Calculated properties

According to r2SCAN+D3(BJ)-ATM, the tetragonal MoTi4(101) surface (No. 87) (d_slab = 8.7 Å) has a surface energy per unit area of 2.53 J/m^2.
At the DFT-PBEsol level, the tetragonal AgMg4Sc3(110) surface (No. 123) (d_slab = 7.4 Å) shows a surface energy per unit area of 1.11 J/m^2.
At the hybrid DFT (HSE06) level, the monoclinic La4Pd2Sn5(110) surface (No. 12) (d_slab = 4.3 Å) (remark: doubtful: it includes the strain energy of another functional's geometry) shows a surface energy per unit area of 1.07 J/m^2.
At the LDA+U level, the monoclinic FeHgO(100) surface (No. 12) (d_slab = 4.3 Å) (remark: doubtful: it includes the strain energy of another functional's geometry) shows a surface energy per unit area of 0.82 J/m^2.
At the DFT-PBEsol level, the orthorhombic Mn3P(001) surface (No. 63) (d_slab = 8.6 Å) (remark: not the ground state; doubtful) shows a surface energy per unit area of 2.64 J/m^2.
According to r2SCAN+rVV10, the trigonal Co8FeNi3(10-10) surface (No. 162) (d_slab = 11.1 Å) (remark: doubtful: it includes the strain energy of another functional's geometry) has a surface energy per unit area of 2.94 J/m^2.
According to r2SCAN+SOC, the trigonal CaCl6CsSb(11-20) surface (No. 149) (d_slab = 14.0 Å) (remark: doubtful: it includes the strain energy of another functional's geometry) has a surface energy per unit area of 0.18 J/m^2.
According to DFT-PBEsol, the (11-20) surface of InAlPSb (P3m1) (6.4 Å film) has a surface energy per unit area of 0.58 J/m^2.
According to DFT-PBEsol, the tetragonal Ta2Ti(110) surface (No. 139) (d_slab = 11.6 Å) has a surface energy per unit area of 2.33 J/m^2.
According to SevenNet-l3i5 (machine-learned potential), the monoclinic AsBa2OPZn2(010) surface (No. 8) (d_slab = 8.1 Å) has a surface energy per unit area of 0.54 J/m^2.
According to r2SCAN+SOC, the tetragonal CuRhTi(110) surface (No. 107) (d_slab = 6.7 Å) (remark: doubtful: it includes the strain energy of another functional's geometry) has a surface energy per unit area of 1.94 J/m^2.
At the HSE12s level, the (110) surface of CaMgYZn (P4mm) (10.1 Å film) (remark: doubtful: it includes the strain energy of another functional's geometry) shows a surface energy per unit area of 0.78 J/m^2.